DFT (LDA) gives SrPbSSe (space group R3m) a calculated E_gap of 1.54 eV.
hybrid DFT (HSE06) gives Ni2NbGe2 (space group I4/mmm) a calculated E_gap of 0.00 eV.
hybrid DFT (HSE06) predicts that Zn2CaAs2 (space group P4/nmm, #129) (on the lattice of CaCu2As2) has a calculated E_gap of 0.00 eV.
hybrid DFT (HSE06) gives GaNi2Fe (space group P4/mmm, #123) (at 7.5 GPa) a calculated E_gap of 0.00 eV.
hybrid DFT (HSE06) predicts that Ir9TaV2 (space group P4/mmm, #123) has a calculated E_gap of 0.00 eV.
B1WC gives BeHg3S4 (space group Amm2, #38) a calculated E_gap of 1.16 eV.
hybrid DFT (HSE06) gives TaMo2TiSi4 (space group Pmm2, #25) a calculated E_gap of 0.00 eV.
SOGGA gives Ni3PtS6 (space group R-3, #148) (R-3 order with 12% unlike pairs) a calculated E_gap of 0.00 eV.
RS-DDH predicts that Xe (space group P63/mmc, #194) has a calculated E_gap of 9.88 eV. In the lab, Xe (solid, Fm-3m) shows a band gap of 9.28 eV (exciton absorption spectrum).
DFT (LDA) gives Lu4AgLi3Se8 (space group P-3m1, #164) a calculated E_gap of 0.87 eV.
HISS gives CuNi2Sc3 (space group P-3m1, #164) (-1.6% biaxial strain in the (0001) plane) a calculated E_gap of 0.00 eV.
GW (G₀W₀@r²SCAN) predicts that Ga4GeSb2Te (space group Fmm2, #42) (Fmm2 order) has a calculated E_gap of 0.73 eV.